Calculated properties

With GGA-PBE, we obtain for monoclinic SnGeSi$_{4}$N$_{8}$ (space group Pm) (remark: doubtful) a hole eff. mass (directional harmonic avg.) of 1.450 m0.

Calculations on tetragonal TiTaCo$_{3}$Al$_{3}$ (space group P$\bar{4}$m2) with EAM (force field) yield a lowest zone-centre optic mode frequency (negative when imaginary) of 109.8 cm^-1.

With PBE+D3(BJ), we obtain for Mo2S3Se (space group P3m1) a lattice parameter along the a axis of 3.179 Å, a lattice constant c of 12.23 Å, a volumetric mass density of 5.694 g cm⁻³, a mean nearest-neighbour distance of 2.421 Å, a minimum first-shell coordination distance d$_{min}$ of S of 2.396 Å and a largest S–ligand distance in the first coordination shell of 2.406 Å.

Calculations on W2SSe2Te (space group Cm) with rev-vdW-DF2 yield an atomic volume of 21 Å^3/atom.

Calculations on tetragonal In$_{5}$AlN$_{6}$ (space group P$\bar{4}$m2) with DFT-LDA yield an atomic volume of 14 Å^3/atom.

With r²SCAN, we obtain for gallium antimonide a volumetric mass density of 5.506 g cm⁻³, a mean nearest-neighbour distance of 2.657 Å, a lattice parameter along the a axis of 6.136 Å and an average of the 4 shortest interatomic distances from the Sb site of 2.657 Å. Experimentally, it has a density of 5.619 g/cm³ (single crystal, 293 K) and a = 6.096 Å (300 K).

Calculations on cubic Rb$_{2}$LiMoF$_{6}$ (space group Fm$\bar{3}$m) (lattice parameters set to Cs$_{2}$LiMoF$_{6}$ values) with HSE06@PBE yield a magnetic moment per atom of 0.3 μ_B/atom.

Calculations on In2ScAl2N5 (space group R3m) with r²SCAN yield a hole eff. mass (directional harmonic avg.) of 0.620 m0.

With PBE0@PBE, we obtain for monoclinic Mg$_{3}$Zn$_{5}$SSe$_{7}$ (space group Pm) (biaxially strained by +3% in the (010) plane) a calculated lowest direct band-gap energy E$_{dir}$ of 2.923 eV.

Calculations on Ti4H5 (space group P-42m) (-1.5% biaxial strain in the (001) plane) with CHGNet 0.3.0 (machine-learned potential) yield an atomic volume of 9 Å^3/atom.

With AM05, we obtain for monoclinic Hg$_{3}$ZnSe$_{2}$TeS (space group Pm) (biaxially strained by +2% in the (001) plane) an atomic volume of 29 Å^3/atom.

Calculations on trigonal ordered Cs$_{0.5}$K$_{0.5}$Br (space group P$\bar{3}$m1) with r²SCAN yield a calculated bandgap energy of 4.9 eV.

With GGA-PBE, we obtain for rhombohedral Y$_{3}$Sc$_{4}$N$_{7}$ (space group R3m) a formation energy from the elements of -1.8 eV atom⁻¹.

Calculations on trigonal ordered Sn$_{0.25}$Si$_{0.625}$Ge$_{0.125}$ (space group P3m1) with GGA-PBE yield a density of electronic states g(E) within roughly 0.2 eV on either side of the Fermi level of 0.062 states/eV per atom.

Calculations on Na4FeO3 (space group Cc) (+1% uniaxial strain along [001]) with r²SCAN (remark: doubtful) yield a hole eff. mass (directional harmonic avg.) of 2.814 m0.

Calculations on trigonal zirconium ditelluride (space group P$\bar{3}$m1) with LDA (VWN) yield a density of electronic states g(E) within roughly 0.2 eV on either side of the Fermi level of 0.344 states/eV per atom and a mean carrier speed at the Fermi energy of 5.352 10⁵ m/s.